{"formula": "Al4PAsSb2", "sg": "#8", "case": "-3% strain applied along the [001] axis", "xc": "HSE06", "longest distance from As to its first shell of neighbours [Å]": 2.484, "mean transverse strain [%]": 0.779}
{"formula": "Ta3Nb2VAs3P3", "sg": "C2", "case": "+1.5% uniaxial strain along [001]", "xc": "r2SCAN", "longest distance from As to its first shell of neighbours [Å]": 2.640, "mean transverse strain [%]": -0.360}
{"formula": "Sc4AsSb2Bi", "sg": "#10", "case": "P = 0.5 GPa", "xc": "r2SCAN", "longest distance from As to its first shell of neighbours [Å]": 2.825, "change in volume [%]": -0.693}
{"formula": "Pt2Fe2Zr4SbAs3", "sg": "#5", "case": "biaxially strained by -1.5% in the (100) plane", "xc": "r2SCAN", "longest distance from As to its first shell of neighbours [Å]": 3.231, "strain normal to the (100) plane [%]": 1.347}
{"formula": "In2BSbAs2", "sg": "#44", "case": "-0.5% strain applied along the [100] axis", "xc": "r2SCAN", "longest distance from As to its first shell of neighbours [Å]": 2.601, "mean transverse strain [%]": 0.116}
{"formula": "Al8N2P4SbAs", "sg": "#42", "case": "+4.5% strain applied along the [001] axis", "xc": "r2SCAN", "longest distance from As to its first shell of neighbours [Å]": 2.435, "mean transverse strain [%]": -1.342}
{"formula": "Y6As2Sb3Bi", "sg": "C2/m", "case": "-1.5% biaxial strain in the (001) plane", "xc": "r2SCAN", "longest distance from As to its first shell of neighbours [Å]": 2.974, "strain normal to the (001) plane [%]": 1.096}
{"formula": "FeRhCaAsP", "sg": "#44", "xc": "r2SCAN", "longest distance from As to its first shell of neighbours [Å]": 2.996}
{"formula": "B4BiAsSb2", "sg": "Amm2", "case": "-1.6% biaxial strain in the (001) plane", "xc": "HSE06", "longest distance from As to its first shell of neighbours [Å]": 2.175, "strain normal to the (001) plane [%]": 0.925}
{"formula": "In3As2Sb", "sg": "#71", "xc": "r2SCAN", "longest distance from As to its first shell of neighbours [Å]": 2.935}